First-principles data

Compound & Space group & System & Functional & Remark & Result \\
\hline
the reactant complex of the gas-phase abstraction Ir(EtCp)(chd) + OH → Ir(cyclo[C(CH2CH2)CHCHCHCH])(chd) + H2O & - & doublet; chd: 1,3-cyclohexadiene & ωB97X-D3(BJ) & - & interatomic distance R(C-H) for the bond cleaved during the reaction 1.10 Å; MBO of the C–H bond that breaks in the reaction 0.97; O–H distance (bond formed in the reaction) 2.49 Å; O–H Mayer BO (bond made in the reaction) 0.00 \\
perovskite SrTiO$_{3}$ with 2 Nb substituting for Ti and 1 Sr vacancy per 8 formula units & - & minimum-energy configuration among those sampled, fully optimized, P2 symmetry, a ≤ b ≤ c in pseudocubic notation & r²SCAN+rVV10 & not checked against measurements; the cell is polar, so this may be a frozen ferroelectric's response; omits the quantum motion that keeps real SrTiO3 non-polar; includes local shifts around the defects & ionic polarisation using formal charges 11.2 μC cm⁻² \\
ordered Hf$_{0.5}$Zr$_{0.5}$O$_{2}$ & Pc & hydrogen in an interstitial position next to substitutional aluminum on the zirconium site, polar orthorhombic phase, Hf and Zr in alternate (001) planes, charge 0, C1 symmetry, local vibrational mode: the 2nd highest of 2 found about its light atoms, a bend or wag of H across its bond to O & RPBE at r²SCAN's lattice & further local modes may be missing & vibrational frequency in the harmonic approximation 1093 cm^-1 \\
amorphous SiO$_{2}$ surface with an OH density of 4.1 nm⁻² & - & reaction OH* + AcOH → OAc* + H2O (AcOH = acetic acid), surface cell area 1.45 nm² & optB88-vdW//r²SCAN+rVV10 & not checked against measurements; one patch of a glass that a learned potential made; the slab has a lower form & reaction energy with the products still adsorbed, referenced to the separated reactants -0.59 eV; ΔE$_{rxn}$ (separated reactants → separated products) -0.01 eV; ΔE$_{rxn}$ (separated reactants → separated products, surface annealed) -0.20 eV; ΔE$_{des}$ (gaseous product) 0.59 eV \\
OH-terminated a-Al$_{2}$O$_{3}$ with 1.8 HCl/nm² adsorbed (rearranged structure) & - & 1.11 nm² supercell & r²SCAN+rVV10 & a rebuilt layer, which a real surface needn't reach; one patch of a glass that a learned potential made & average Bader charge, before surface modification, on surface Al atoms that receive 1 added Cl 2.58 e; mean QTAIM (Bader) atomic charge of surface Al in the modified surface, 1 added Cl attached 2.57 e; mean d(Al–O) of intact back bonds, pre-modification, surface Al receiving 1 added Cl 1.855 Å; avg. Al-O back bond length, modified surface, intact bonds, surface Al with 1 added Cl 1.850 Å \\
gas-phase reaction PtCl2(PMe3)2 → PtCl(PMe3)2 + Cl & - & - & PBE0-D3(BJ) & not checked against measurements & bond dissociation enthalpy at 298 K 386.1 kJ/mol; ΔS$_{rxn}$ at 298 K and 1 bar 153 J/(mol K) \\
tetragonal SnO$_{2}$ (P42/mnm) with 6.25% of the Sn atoms replaced by Mo (1.7×10²¹ cm⁻³) & - & periodic neutral impurities, r2SCAN lattice of the undoped host & r2SCAN & not checked against measurements; dopant states pin the Fermi level, so the carrier count is an estimate & shift of the Fermi level relative to the conduction band edge due to spin-orbit coupling (rigid-band undoped host, same electron count) 0.000 eV \\
β-Si3N4(0001) with 6.0 NH2 and 6.0 NH per nm² & - & Cl atom (in Cl3Hf; bonded to Hf; accepting an H bond from N; one of 2 alike) of the adsorbed product of the step N-H* + HfCl4 → N-HfCl3* + HCl, coverage 0.67 per nm² & PBEsol ΔSCF on r²SCAN+rVV10 geometries & not checked against measurements; the product may have lower forms & Cl 2p3/2 binding energy minus that of Cl bonded to Hf in gaseous HfCl$_{4}$ -4.48 eV \\
single gas-phase pair of neutral Be and F atoms & - & lowest electronic state found, classical scattering, repulsive part of the potential, Be projectile on a stationary F target, lab-frame energy & scalar-relativistic r²SCAN & not checked against measurements & nuclear stopping cross-section S$_{n}$(E) at E = 147 eV 73.9 eV Å²; nuclear stopping cross-section S$_{n}$(E) at E = 442 eV 102 eV Å²; nuclear stopping cross-section S$_{n}$(E) at E = 1474 eV 114 eV Å²; nuclear stopping cross-section S$_{n}$(E) at E = 4423 eV 108 eV Å² \\
Si-Ge bond oxidation in SiGe (modeled as a SiF$_{3}$-GeH$_{3}$ cluster) by peracetic acid (PAA) in aqueous solution & - & 3 additional explicit water molecules, 1 M etchant, stepwise oxidation, alternative to the lowest pathway found & PBE0-D3(BJ)/SMD//B3LYP-D4 & this method missed its lab check; ωB97M-V's barriers for Ge and SiGe are far above those from measured etch rates & Gibbs free energy barrier at 25 °C (largest rise from the reactants or any preceding minimum) 56.1 kJ/mol \\
Si & P6$_{3}$/mmc & substitutional lead atom occupying the silicon site at the (0001) stacking fault of type I3 (T2), q = 0 & HSE06 on r²SCAN geometries (VASP) & not checked against measurements & ΔE$_{seg}$ (site adjacent to the fault plane, nearest position, negative = segregation favored) 0.004 eV \\
gas-phase dissociation SiH3(OtBu) → SiH3 + OtBu & - & - & ωB97M-V//ωB97X-D3(BJ) & not checked against measurements & ΔE$_{diss}$(0 K) 4.76 eV \\
Zr at the Σ5 (210)[001] symmetric tilt grain boundary in bcc Mo & - & substituting for Mo 2.4 Å from the boundary plane, one solute atom per 0.89 nm² & r2SCAN & this method missed its lab check & segregation energy ΔE$_{seg}$ from a bulk Mo substitutional site (negative if bound) -0.09 eV \\
hydroxylated monoclinic ZrO$_{2}$(-111) surface (4.5 bridging OH/nm²) & - & surface Zr atom (bonded to 7 O; 2.0 Å below the surface's top heavy atom; one of 6 alike) & PBEsol ΔSCF on r²SCAN+rVV10 geometries & its lab check passed, but had no case like this; its calibration, in a metal, may not carry over; less sure for a transition metal in a compound & Zr 3d5/2 core-electron binding energy (CEBE) relative to vacuum after calibration to a single measured line 185.92 eV \\
O interstitial in amorphous In-Ga-Zn-O (In:Ga:Zn = 2:3:1) & - & where the defect of charge 0 is a peroxide species, first O coordinated to Ga at 1.97 Å and In at 2.33 and 2.58 Å, second to In at 2.29 and 2.43 Å & r2SCAN & a learned potential made the glass; not checked against measurements, and a related check on crystals missed; one site in one model & (0/2-) thermodynamic transition level above the valence band edge 0.63 eV \\
SiGe (space group F-43m) doped with 3.7×10²⁰ cm⁻³ Bi occupying 1.56% of the Ge sublattice & - & ordered alloy, neutral dopants in a periodic supercell, undoped r2SCAN lattice parameters, without SOC & HSE06 on r²SCAN geometries & this method missed its lab check & Fermi level position above the VBM 1.184 eV; m*$_{opt}$ (electrons) 0.317 m_0; unscreened plasma energy ħω_p 1.26 eV \\
the gas-phase reaction Si(OCH3)3(CH2CH2CH3) + SiH(OSiH3)3 → SiH(OCH3)2(CH2CH2CH3) + Si(OCH3)(OSiH3)3 & - & second reactant: a molecular model of a hydride; surface modeled: silica & r²SCAN-D4//ωB97X-D3(BJ) & not checked against measurements & 298 K activation enthalpy for the singlet channel measured from the separated-reactant asymptote 69.6 kJ/mol \\
CoSi$_{2}$(001)/Pca2_1-Hf$_{0.5}$Zr$_{0.5}$O$_{2}$(001)/CoSi$_{2}$(001) junction in short circuit with Si termination of both electrodes & - & 16 cation planes thick, ordered alloy, fluorite-type CoSi2 strained to fit the film, abrupt single-domain model, polarization counted from cubic fluorite, planes counted from the interface that the polarization points away from & r²SCAN+rVV10 & not checked against measurements; the electrode is strained by up to 5.1% & out-of-plane polar cation–anion displacement in cation layer 8 0.29 Å; out-of-plane polar cation–anion displacement in cation layer 9 0.29 Å; out-of-plane polar cation–anion displacement in cation layer 10 0.29 Å; out-of-plane polar cation–anion displacement in cation layer 11 0.29 Å; out-of-plane polar cation–anion displacement in cation layer 12 0.29 Å; out-of-plane polar cation–anion displacement in cation layer 13 0.29 Å \\
monoclinic HfO$_{2}$(-111) hydroxylated to 2.3 bridged and 2.3 terminal OH groups/nm² & - & surface Hf atom (bonded to 6 O, and to N of the adsorbate; 1.8 Å below the adsorbate-free surface's top heavy atom; one of 2 alike) beside the adsorbed product of the step O-H* + HfCp(NMe2)3 → O-Hf(C5H5)(NMe2)2* + HNMe2, adsorbate coverage of 0.76 per nm² & HSE06 ΔSCF on r²SCAN+rVV10 geometries & its lab check passed, but had no case like this; its calibration, in a metal, may not carry over; the product may have lower forms; less sure for a transition metal in a compound & Hf 4f7/2 core-level binding energy (CLBE, from the surface's pre-adsorption vacuum level, aligned to one measured peak) 21.32 eV \\
N on O's site in amorphous In-Ga-Zn oxide (In:Ga:Zn = 1:1:4) & - & at an O site originally bonded to Zn at 1.94 Å, Zn at 1.99 Å, Zn at 2.01 Å, Zn at 2.02 Å, Fermi level at the conduction band minimum, against ½N2 and ½O2 & DD-PBE0 & a learned potential made the glass; not checked against measurements, and a related check on crystals missed; one site in one model; may include the glass's own relaxation; includes a lasting rearrangement of the glass & formation energy of the defect in the +1 charge state 5.67 eV \\
substrate-free film of 4 cation layers cut parallel to (110) from crystalline SnO$_{2}$ of the α-PbO$_{2}$ structure type (Pbcn) & - & indices in the a, b, c = 4.7, 5.7, 5.2 Å setting, adsorbate-free & one-shot HSE06 on r²SCAN+rVV10 orbitals and geometries & not checked against measurements; a one-shot gap may be too wide; the k-mesh can miss a band edge & electron affinity referenced to the mean vacuum level of the two surfaces 5.52 eV; calculated E$_{gap}$ (counting any surface states) 2.81 eV \\
a-InGaZnO$_{4}$ at a low density of 5.24 g/cm³ & - & O atom (bonded to 1 Ga and 3 Zn at 1.90 to 2.04 Å), sample 7, generated by quenching, no defect introduced & HSE06 on r²SCAN geometries & such values missed their lab check; a learned potential made the glass & oxygen-17 quadrupolar coupling C_Q -1.45 MHz \\
GaAs & F-43m & under [210] uniaxial tensile stress & PBEsol & the same calculation in r2SCAN missed its lab check & ideal tensile strength σ$_{ideal}$ at the first Cauchy stress maximum 12.7 GPa \\
amorphous TiSi2O6 & - & one H2 molecule, at one cell's lowest site, centred 2.41 Å from the nearest atom of the undisturbed glass, closest contact H to O 2.29 Å & PBE0-D3(BJ) on r²SCAN+rVV10 geometries & not checked against measurements; a learned potential made the glass & incorporation energy relative to the isolated gas species (negative if bound) -0.18 eV \\